First-principles data

At the ωB97M-V//r²SCAN+rVV10 level, the reaction Hf(hfac)* + 3 F* → Hf vacancy + HfF3(hfac)(g) at a top Hf atom (originally bonded to already come out onto the surface, 6.3 Å from its site, and has 6 F) on fluorinated (-111)-oriented slab of monoclinic HfO2 with 18.3 × 10¹⁴ fluorine atoms per cm² (rebuilt surface structure, A_cell = 1.31 nm²) (remark: not checked against measurements; the surface has many rebuilt forms, and lower ones may exist; the surface is metastable, as it has a lower form) shows an energy cost of releasing the etch product from the surface into the gas phase of 3.31 eV.
At the r²SCAN+rVV10 level, the reaction Hf(hfac)* + 3 F* → Hf vacancy + HfF3(hfac)(g) at a top Hf atom (originally bonded to 6 F) on HfF4(100) (1.52 nm² cell) (remark: not checked against measurements) shows an energy cost of releasing the etch product from the surface into the gas phase of 4.33 eV.
At the HSE06-D3(BJ)//r²SCAN+rVV10 level, the reaction Al(OCH3)* + 2 F* → Al vacancy + AlF2(OCH3)(g) at a top Al atom (originally bonded to 4 F and 2 O) on amorphous-state AlOF (rebuilt surface structure, A_cell = 1.39 nm²) (remark: not checked against measurements; one site of one small amorphous model) shows an energy cost of releasing the etch product from the surface into the gas phase of 5.71 eV.
At the rev-vdW-DF2//r²SCAN+rVV10 level, the reaction CuI* + Cl* → Cu vacancy + CuClI(g) at a top Cu atom (originally bonded to 4 Cl) on CuCl2 (001) (A = 1.67 nm² per surface cell) (remark: not checked against measurements; a lower magnetic state may exist; its electronic state is in doubt) shows an energy cost of releasing the etch product from the surface into the gas phase of 2.66 eV.
At the HSE06-D3(BJ)//r²SCAN+rVV10 level, the reaction Ga(HCOO)3* → Ga vacancy + Ga(HCOO)3(g) at a top Ga atom (originally bonded to 5 F) on (01-12) GaF3 at the fivefold site (A = 2.01 nm² per surface cell) (remark: not checked against measurements; a state may be metastable) shows an energy cost of releasing the etch product from the surface into the gas phase of 4.43 eV.
According to ωB97M-V//r²SCAN+rVV10, the reaction Hf(hfac)3* + F* → Hf vacancy + HfF(hfac)3(g) at a top Hf atom (originally bonded to 6 F) on HfF4 (100) (A = 1.52 nm² per surface cell) (remark: not checked against measurements; a state may be metastable; crowded by its periodic images) has an energy cost of releasing the etch product from the surface into the gas phase of 3.63 eV.
At the HSE06-D3(BJ)//r²SCAN+rVV10 level, the reaction Zn(NMe3)* + 2 Cl* → Zn vacancy + ZnCl2(NMe3)(g) at a top Zn atom (originally bonded to 4 Cl) on δ-ZnCl2(100) (1.82 nm² cell) (remark: not checked against measurements) shows an energy cost of releasing the etch product from the surface into the gas phase of 2.41 eV.
According to HSE06-D3(BJ)//r²SCAN+rVV10, the reaction La(hfac)2* + F* → La vacancy + LaF(hfac)2(g) at a top La atom (originally bonded to 9 F) on LaF3 (0001) (A = 1.33 nm² per surface cell) (remark: not checked against measurements; a state may be metastable) has an energy cost of releasing the etch product from the surface into the gas phase of 5.25 eV.